Task: estimate the transition-state theory on RPBE//r²SCAN+rVV10 result for the etch step (*O)2SiF2 + FNO(g) → (*O)SiF3 + *ONO (FNO breaking the Si-O back bond) on α-quartz SiO2(0001) with a geminal silanol density of 9.7 nm⁻² (simulation box with 1.44 nm² in-plane area) (remark: r2SCAN+rVV10 missed its lab check on barriers; a lower path may exist).
Answer: log10 of the rate of crossing the barrier in s⁻¹ (from the gas at 1 Torr, per free site, 25 °C) -26.2, log10 of the rate of crossing the barrier in s⁻¹ (from the gas at 1 Torr, per free site, 250 °C) -14.8 and log10 of the rate of crossing the barrier in s⁻¹ (from the gas at 1 Torr, per free site, 600 °C) -8.6